Simulation summary

PBEsol predicts that a 2D sheet of MoNbS₂Se₂ has a density of states within about 0.4 eV of the Fermi level of 0.564 states/eV per atom.
PBEsol gives a neutral Si-site vacancy (site 2 of 6) in GeSi₆C₆Sn in Cm, no. 8 (calculated in a cell of 28 atoms) (remark: doubtful: it relaxed to a cell whose proportions differ from the given one's by over 8%) a density of states within about 0.4 eV of the Fermi level of 0.059 states/eV per atom.
r2SCAN+D3(BJ) gives a P dopant on an O site in CoSr₂O₂Br₂ in I4/mmm, no. 139 (1 out of 10) (remark: doubtful: two programs disagree under rVV10) a density of states within about 0.4 eV of the Fermi level of 0.067 states/eV per atom.
HSE06 predicts that an As dopant on a P site (9-fold site) in Co₆MgP₄ in P6̄m2, no. 187 (1 out of 12) (remark: doubtful: the cell isn't fully relaxed) has a density of states within about 0.4 eV of the Fermi level of 0.366 states/eV per atom.
PBEsol gives Cu2SnSeTe2 in Cmc21 a density of states within about 0.4 eV of the Fermi level of 0.338 states/eV per atom.
r2SCAN gives a neutral Mo-on-Ni antisite defect (site 1 of 2) in D022 Ni₃Mo (calculated in a cell of 36 atoms) a density of states within about 0.4 eV of the Fermi level of 0.781 states/eV per atom.
PBEsol gives a neutral interstitial He atom in LaGe₃ in R3̄m, no. 166 (calculated in a cell of 48 atoms) a density of states within about 0.4 eV of the Fermi level of 0.480 states/eV per atom.
r2SCAN+D3(BJ) predicts that Y3Rh9Sn3Si2 in P-62m has a density of states within about 0.4 eV of the Fermi level of 0.265 states/eV per atom.
PBEsol gives Ni substituting for Pt in A15 Nb3Pt in Pm-3n (12.5% Ni) (remark: doubtful: the average over energy may be far from the value at the Fermi level itself, and can even change the other way) a density of states within about 0.4 eV of the Fermi level of 1.094 states/eV per atom.
HSEsol gives Pd₃SrP in C2/m, no. 12 a density of states within about 0.4 eV of the Fermi level of 0.334 states/eV per atom.
r2SCAN gives Al₇Ag₂Y₂Sr in C2/m, no. 12 a density of states within about 0.4 eV of the Fermi level of 0.380 states/eV per atom.
r2SCAN predicts that a Sb dopant on a Si site (site 7 of 11) in Si₁₁C₃ in Cm, no. 8 (1 out of 33) has a density of states within about 0.4 eV of the Fermi level of 0.141 states/eV per atom.
r2SCAN+rVV10+SOC gives Au₄Pd₃Ti₂ in C2/m, no. 12 a density of states within about 0.4 eV of the Fermi level of 0.477 states/eV per atom.
HSE06 predicts that Ag₂PdY₃ in P3̄m1, no. 164 has a density of states within about 0.4 eV of the Fermi level of 0.558 states/eV per atom.
r2SCAN predicts that BaSr3Ni2O8 in Amm2 has a density of states within about 0.4 eV of the Fermi level of 0.729 states/eV per atom, a spin polarisation near the Fermi level of -20.29 % and a largest spin moment on one atom of 0.539 μB.
PBEsol gives a Zn dopant on a Sn site in SnRh₃ in Pm3̄m, no. 221 (1 out of 8) a density of states within about 0.4 eV of the Fermi level of 1.086 states/eV per atom.
PBEsol predicts that a neutral La-site vacancy (next to 2 As and 4 Se) in La₂AsSe in Pmmn, no. 59 (calculated in a cell of 32 atoms) has a density of states within about 0.4 eV of the Fermi level of 0.326 states/eV per atom.
HSE06 gives a Mg dopant on a Zn site (site 2 of 2) in AlZn₃Y₄ in R3̄m, no. 166 (16.7% Mg substitution) a density of states within about 0.4 eV of the Fermi level of 0.578 states/eV per atom.
PBEsol predicts that La2InGa4Al3 in P-4m2 (remark: doubtful: it relaxed to a cell whose proportions differ from the given one's by over 8%) has a density of states within about 0.4 eV of the Fermi level of 0.475 states/eV per atom.
LDA gives InMgCa₂O in P4/mmm, no. 123 a density of states within about 0.4 eV of the Fermi level of 0.321 states/eV per atom.
vdW-DF-cx gives a neutral La-site vacancy in AgLa₂Si₃ in P6̄m2, no. 187 (calculated in a cell of 24 atoms) a density of states within about 0.4 eV of the Fermi level of 0.603 states/eV per atom.
r2SCAN predicts that a neutral Ti-on-Pt antisite (next to 6 Ni, 2 Pt and 4 Ti) in Ti2Pt3Ni3 in Pmmm (32-atom cell) has a density of states within about 0.4 eV of the Fermi level of 0.520 states/eV per atom, a spin polarisation near the Fermi level of 4.42 %, a net spin moment of the cell of 1.597 μB and a largest spin moment on one atom of 0.603 μB.
r2SCAN+rVV10 predicts that VCo2B4 in Immm has a density of states within about 0.4 eV of the Fermi level of 0.345 states/eV per atom.
HSE06 predicts that a neutral Ir-site vacancy in Ga₆RhIr₂ in P3̄m1, no. 164 (calculated in a cell of 36 atoms) has a density of states within about 0.4 eV of the Fermi level of 0.357 states/eV per atom.
HSE06 gives AuRhAg₂ in Cmmm, no. 65 a density of states within about 0.4 eV of the Fermi level of 0.339 states/eV per atom, a spin polarisation near the Fermi level of -33.39 % and a largest spin moment on one atom of 1.324 μB.
optPBE-vdW predicts that RhNi₃Ta₂ in Amm2, no. 38 has a density of states within about 0.4 eV of the Fermi level of 0.590 states/eV per atom.
LDA predicts that a Sn dopant on a Ti site (site 3 of 3) in Ga₂Ti₅N₃ in R3̄m, no. 166 (20% Sn substitution) has a density of states within about 0.4 eV of the Fermi level of 0.382 states/eV per atom.
r2SCAN predicts that Ca2Y4AlGaO2 in I4/mmm has a density of states within about 0.4 eV of the Fermi level of 0.411 states/eV per atom, a shear modulus (Hill average) of 58.05 GPa, a Young's modulus (Hill average) of 139.9 GPa, an energy of mixing from CaY2AlO and CaY2GaO in the P4/mmm structure of -0.112 meV/atom, a Poisson's ratio (Hill average) of 0.205 and a longitudinal speed of sound in a polycrystal of 5.923 km/s.
r2SCAN+rVV10 gives a neutral Sc-site vacancy (9-fold site) in Co₂Sc₅As in Fmmm, no. 69 (calculated in a cell of 32 atoms) a density of states within about 0.4 eV of the Fermi level of 0.853 states/eV per atom.
HSE06 gives Cd substituting for In in Zr5InPb3 in P63/mcm (1 in 4) a density of states within about 0.4 eV of the Fermi level of 0.533 states/eV per atom.
HISS gives SnRh₅YP₂ in P4/mmm, no. 123 a density of states within about 0.4 eV of the Fermi level of 0.235 states/eV per atom.
rev-vdW-DF2 gives Pt₂Nb₂S₄Te₃Se in P1, no. 1 (remark: doubtful: it relaxed to a cell whose proportions differ from the given one's by over 8%) a density of states within about 0.4 eV of the Fermi level of 0.525 states/eV per atom and an energy of mixing from NbPtS2Se2 and NbPtS2Te2 in the Cm structure of -6.400 meV/atom.